r2SCAN+rVV10 gives monoclinic HfSbSiSe6 (C2/m) an average volume per atom of 26.9 Å^3/atom.